DFT results

orthorhombic ordered Ge0.75Si0.25 (Pmc21) was studied in DFT (PBEsol), where its calculated energy separation between the highest filled and lowest empty states equals 0.033 eV.

A (001)-oriented surface of monoclinic CdGa2SnO6 (C2/c) (5.5 Å film) was studied in DFT (PBEsol), where its calculated energy gap equals 1.31 eV.

A (100)-oriented surface of monoclinic Ca2Ni2Ge (C2/c) (8.9 Å film) was studied in HSE06 hybrid DFT, where its work function Φ equals 2.79 eV.

A (100)-oriented surface of tetragonal HfAg3 (P4/nmm) (4.8 Å film) was studied in r2SCAN meta-GGA, where its work function Φ equals 3.90 eV.